Computed values

| Compound | Symmetry | Theory | Formation energy from the elements [eV per atom] | lab value |
|---|---|---|---|---|
| TlCd(NO2)3 | R3 | r2SCAN meta-GGA | -0.49 | - |
| MnMoF6 | R-3 | r2SCAN meta-GGA | -2.79 | - |
| BeB4ON4 | R3m | r2SCAN meta-GGA | -1.58 | - |
| CoThI6 | C2 | r2SCAN+U+rVV10 | -0.94 | - |
| CrV2Cl6 | Pc | r2SCAN+U+rVV10 | -1.47 | - |
| lead tetrafluoride (PbF4) | I4/mmm | r2SCAN meta-GGA | -2.04 | formation enthalpy = -222.3 kcal/mol, or -1.928 eV/atom (single crystal, 298 K) |
| KHg2 | P-62c | r2SCAN meta-GGA | -0.28 | KHg2 (Imma): formation enthalpy = -0.289 eV/atom (298 K) |
| NiMnTc2O6 | R3 | r2SCAN+U | -1.70 | - |
| SrPd2AuAl2 | Cmmm | r2SCAN meta-GGA | -0.76 | - |
| LaFe3Ge | Cm | r2SCAN meta-GGA | 0.04 | - |
| AgAuS | C2/m | r2SCAN+rVV10 | -0.10 | - |
| Y3Mg2N4Cl | P3m1 | r2SCAN meta-GGA | -1.71 | - |
| WCoB | P-62m | r2SCAN meta-GGA | -0.28 | - |
| cesium aluminate (CsAlO2) | Cmce | GGA-PBE | -2.48 | - |
| Zr5SnSb3 | P6_3/mcm | r2SCAN meta-GGA | -0.76 | - |
| LiAlH4 | I-4 | r2SCAN meta-GGA | -0.18 | LiAlH4 (P21/c): formation enthalpy = -116.3 kJ/mol, or -0.2009 eV/atom (298.15 K) |